Computed values

Q: What does r2SCAN give for Y₆SiGe₅ in C2?
A: The density of states N(E) averaged over approximately E_F ± 0.4 eV is 0.474 states/eV per atom.

Task: estimate the r2SCAN result for CaSiF₆ in R3̄ (+2% strain along the [0001] axis, no transverse cell relaxation) (remark: doubtful: it relaxed to a cell whose proportions differ from the given one's by over 8%).
Answer: calculated E_g (direct) 8.701 eV

Task: estimate the r2SCAN result for Sn₃SeTe₂ in I4/mmm (at a pressure of 3 GPa).
Answer: cell parameter a 4.349 Å, cell parameter along the c axis 18.39 Å, D_calc 6.589 g/cc and ⟨d_NN⟩ 3.013 Å

Task: estimate the PBEsol result for Ag₃ScAs₂O₈ in C2/m (under biaxial strain of +0.8% in the (100) plane).
Answer: energy relative to the unstrained structure 0.473 meV per atom and average in-plane stress (tensile positive) 0.936 GPa